* gaseous Zn(dmae)⁻, singlet, rearranged, anion of: (2-dimethylaminoethoxo)zinc: ωB97X-D3(BJ) net Hirshfeld charge on the Zn atom -0.35 e
* gas-phase ion-pair formation e⁻ + Mo(EtCp)(CO) → Mo(CO)⁺ + EtCp⁻ + e⁻: ωB97M-V//ωB97X-D3(BJ) (remark: not checked against measurements) thermochemical threshold at 0 K 8.60 eV
* OH-terminated amorphous SiO2 (4.1 OH nm⁻²), reaction O-H* + Ru(EtCp)2 → O-Ru(EtCp)* + EtCpH (Ru(EtCp)2 = bis(ethylcyclopentadienyl)ruthenium) at a full inhibitor layer of 2,2,6,6-tetramethyl-3,5-heptanedione (enol) (bound by Hthd + OH* → C11H19O2* + H2O; 1.4 per nm²), less one molecule per cell,, supercell area of 1.45 nm²: rev-vdW-DF2//r2SCAN+rVV10 (remark: not checked against measurements; one patch of a glass that a learned potential made; the slab has a lower form) saddle-point energy relative to the isolated reactants 0.73 eV, ΔE‡ (from the adsorbed state) 1.66 eV, ΔE_r for forming the adsorbed products from the non-interacting reactants -0.18 eV, reaction energy including product desorption, relative to the separated reactants 1.83 eV
* an intermediate of the gas-phase ligand exchange Cu(iPr-amd) + AlH(CH3)2 → CuH + Al(iPr-amd)(CH3)2, singlet, with both the old and the new bonds; iPr-amd: N,N'-diisopropylacetamidinate: PBE0-D3(BJ)//ωB97X-D3(BJ) (remark: not checked against measurements) ΔH_298 with respect to the isolated reactants -268.6 kJ mol⁻¹
* an isolated pair of neutral K and Co atoms, lowest electronic state found, relative to the separate atoms: scalar-relativistic LDA (remark: not checked against measurements) V(r = 0.5 Å) 974.2 eV, V(r = 0.6 Å) 524.1 eV, V(r = 0.7 Å) 282.4 eV, V(r = 0.8 Å) 160.0 eV, V(r = 0.9 Å) 94.96 eV, V(r = 1 Å) 58.02 eV
* amorphous InGaZnO4 with a surface OH density of 6.9 nm⁻², surface In atom (bonded to 5 O; 4.2 Å below the adsorbate-free surface's top heavy atom) beside reacted SiCl4 (split into Cl3Si (on O) and Cl (on Ga)), areal coverage of 0.86 per square nanometer: r2SCAN ΔSCF on r2SCAN+rVV10 geometries (remark: its lab check passed, but had no case like this; one small patch, and a learned potential made the glass; the surface is metastable, as it has a lower form; its calibration, in a metal, may not carry over; other products may be lower) BE(In 3d5/2) relative to E_vac of the surface prior to adsorption (single-line experimental calibration) 449.18 eV
* the reaction CH3C(CH2)C(CH2)(CH3)O* → CH3C(CH2)(O)C(CH2)CH2* + H* on Ru(10-11): harmonic transition-state theory on r2SCAN+rVV10//rev-vdW-DF2 (remark: the same calculation in rev-vdW-DF2 missed its lab check on barriers) log10(k_1/s⁻¹), forward step, T = 200 °C 10.1, log10(k_1/s⁻¹), forward step, T = 300 °C 10.6, log10(k_1/s⁻¹), forward step, T = 400 °C 11.0, lg(k_rev/s⁻¹) at 300 °C, site-normalised, unit coverages 4.5
* 3C-SiC, point defect H_i, 3C polytype, charge +1, Cs symmetry, local vibrational mode: the highest of 2, mainly a stretch of C-H: HSE06 at r2SCAN's lattice mode frequency (harmonic) 2763 1/cm
* P42/nmc tetragonal HfO2, Ca on 9.38% of cation sites, compensating O vacancies on 4.69% of O sites, fully relaxed, single Hf29Ca3O61 SQS: hybrid DFT (HSE06) (remark: the same calculation in r2SCAN+rVV10 missed its lab check; the tetragonal cell is distorted, and is tetragonal only on average; the cell is held, and may deform if free; nearer to cubic than to tetragonal) direction-averaged clamped-strain static permittivity 23.4, smallest principal component of the clamped static dielectric tensor 19.9, intermediate principal static κ at fixed strain 23.8, maximum principal value of the clamped static dielectric tensor (constant strain) 26.5
* slab model of the monoclinic HfO2 (010) surface (P21/c, free-standing, 4 cation layers), bare surfaces: r2SCAN+rVV10 (remark: not checked against measurements; it may have no barrier to the lower form; only metastable) ECoN in cation layer 1 from the surface (mean of both sides) 4.7, ECoN in cation layer 2 from the surface (mean of both sides) 6.4
* cubic Cu (space group #225), W-F complex formed by replacing two Cu atoms with one W and one F, 108-site cell, d_pair = 2.07 Å, site-to-site distance 2.53 Å, 4 host neighbors in common: DFT (r2SCAN) (remark: this method missed its lab check on indium's pairs in Cu and Ag) binding energy (positive for attraction) 0.165 eV
* amorphous Al2O3 with 7.2 OH per nm², reaction O-H* + MoCp2H2 → O-MoH2(C5H5)* + CpH (MoCp2H2 = bis(cyclopentadienyl)dihydridomolybdenum) at a full inhibitor layer of acetic acid (bound by AcOH + OH* → C2H3O2* + H2O; 5.4 per nm²), less one molecule per cell,, 1.11 nm² cell, gas at 10 Pa: transition-state theory on HSE06-D3(BJ)//r2SCAN+rVV10 (remark: not checked against measurements; a higher saddle may lie on the way; an unconfirmed saddle; one patch of a glass that a learned potential made; the reference layer relaxed to a lower form; the slab has a lower form; with estimated vibrations) log10(k/s⁻¹) from the adsorbed state at 250 °C -27.8
* amorphous Ga-Zn-O with Ga:Zn = 2:1, hydroxyl's O at interstitial H (charge +1): r2SCAN ΔSCF (remark: a learned potential made the glass; some sites include a lasting rearrangement of the glass) 1σ spread of the O 1s core-level binding-energy shift over 6 sites 0.34 eV
* O–Lu pair (neutral atoms, isolated), lowest-lying state found, rV(r)/(Z_1Z_2) in atomic units: scalar-relativistic r2SCAN (remark: not checked against measurements) interatomic screening function at 0.2 Å separation 0.220, interatomic screening function at 0.25 Å separation 0.167, interatomic screening function at 0.3 Å separation 0.130, interatomic screening function at 0.35 Å separation 0.102, interatomic screening function at 0.4 Å separation 0.0796, interatomic screening function at 0.45 Å separation 0.0632
* wz-Al0.83Sc0.17N with a cation-site Ga concentration of 50%, zero stress, single Ga24Al16Sc8N48 SQS, homogeneous polarization switching via the nonpolar h-BN-like phase: DFT-LDA (remark: not checked against measurements) energy barrier to polarisation reversal, ΔE_b 258.7 meV per formula unit, energy of the polarization-reversed state with respect to the starting state, for a fixed dopant arrangement 1.2 meV per formula unit
* antipolar orthorhombic (Pbca) HfO2 doped with 6.25 cat.% Al, charge-compensated by oxygen vacancies on 1.56% of the O sites, film constrained in plane to the (111) net of the polar phase, biaxially strained by -1%, own lowest-energy orientation, alloy modeled by one Hf30Al2O63 SQS: DFT (PBEsol) (remark: not checked against measurements) smallest pseudocubic lattice constant 4.961 Å, b_pc (a_pc ≤ b_pc ≤ c_pc) 5.005 Å, largest pseudocubic lattice parameter 5.175 Å
* clean (010) face of orthorhombic NiSi (Pnma, shortest axis b), surface Ni atom (bonded to H and 5 Si, and to Ge of the adsorbate; 0.2 Å above the adsorbate-free surface's top heavy atom) beside reacted GeH4 (split into GeH3 (on Ni and Si) and H (on Si)), areal coverage of 0.89 per square nanometer: r2SCAN ΔSCF on r2SCAN+rVV10 geometries (remark: its lab check passed, but had no case like this; the thin slab distorts; the surface is metastable, as it has a lower form; other products may be lower) nickel 2p3/2 core-electron binding energy shift (ΔCEBE) from the same level in the substrate -0.62 eV, initial-state term of ΔE_B(Ni 2p3/2) relative to the substrate line -0.39 eV, Ni 2p3/2 XPS shift due to final-state effects, measured from the substrate's own peak -0.23 eV
* bare GaAs(001)c(4×4)α slab, neutral Si atom on Ga's site, surface supercell of 1.28 nm²: HSE06-D3(BJ)//r2SCAN+rVV10 (remark: r2SCAN+rVV10 missed its lab check; the reference has a trapped carrier, so it depends on that one's depth) energy change on moving the atom from the ninth layer to the top layer -0.51 eV, segregation energy from the ninth atomic layer to the third atomic layer (negative if favourable) -0.79 eV, segregation energy from the ninth atomic layer to the fifth atomic layer (negative if favourable) -0.36 eV, segregation energy from the ninth atomic layer to the seventh atomic layer (negative if favourable) -0.20 eV
* dissociative ionization of gas-phase PdF3 by electron impact to give PdF2⁺ + F + 2e⁻: ωB97M-V//ωB97X-D3(BJ) (remark: not checked against measurements; a ground state's spin is unsure) thermochemical threshold at 0 K 13.40 eV
* Ga-doped Ge (Fd-3m, 2.0×10²⁰ cm⁻³, 0.463 at.% substitutional Ga), periodically doped with neutral impurities, r2SCAN cell parameters from before doping, excluding SOC, CB edge read at the L point: LAK on r2SCAN geometries (remark: the same calculation in HSE06 missed its lab check) blue shift of the absorption edge 0.264 eV, hole conductivity effective mass 0.269 m_0, bare plasma energy 1.02 eV
* SiH3(NMe2) adsorbed on Si(100)-(2×1), with one OH and one H on each dimer, and every OH on the same side of the row, molecular adsorption, coverage 0.85 nm⁻²: HSE06-D3//r2SCAN+rVV10 (remark: not checked against measurements) E_ads (negative for stable adsorption) -0.67 eV
* bare β-Ga2O3(010), N atom (in C2H6N; bonded to 2 C, and to 2 Ga of the surface) of the adsorbed product of the step SiMe3(NMe2) → SiMe3* + NMe2*, coverage 0.73 per nm²: PBEsol ΔSCF on r2SCAN+rVV10 geometries (remark: its lab check passed, but had no case like this; the surface is metastable, as it has a lower form; the product may have lower forms) BE(N 1s) relative to E_vac of the surface prior to adsorption (single-line experimental calibration) 405.07 eV
* gaseous Ge(OH)(dmamp), name: (1-dimethylamino-2-methyl-2-propoxo)(hydroxo)germanium: binary-encounter-Bethe (BEB) theory on Hartree-Fock orbitals with an ωB97M-V threshold (remark: not checked against measurements) electron-impact total ionization cross section (TICS) at 10 eV 0.404 Å², electron-impact total ionization cross section (TICS) at 12 eV 0.966 Å², electron-impact total ionization cross section (TICS) at 15 eV 2.65 Å², electron-impact total ionization cross section (TICS) at 20 eV 7.36 Å², electron-impact total ionization cross section (TICS) at 30 eV 15.0 Å², electron-impact total ionization cross section (TICS) at 50 eV 21.7 Å²
* splitting of SiHOCH(CH3)2* into CH3CH(CH3)O* and SiH* on the C54-TiSi2(111) surface with silicon as the outermost layer: optB88-vdW//rev-vdW-DF2 (remark: the same calculation in rev-vdW-DF2 missed its lab check) energy barrier for the surface reaction from the adsorbed initial state 0.64 eV